Computed values

crystal; functional; remark; bond-breaking enthalpy at 298 K [kJ/mol]; Gibbs energy change on reaction at 298 K and 1 bar [kJ/mol]; Gibbs energy change on reaction at 500 K and 1 bar [kJ/mol]; Gibbs energy change on reaction at 700 K and 1 bar [kJ/mol]
gas-phase reaction W(CO)5 → W(CO)4 + CO; ωB97M-V//PBE0-D3(BJ); this method missed its lab check; 177.1; 130; 97; 64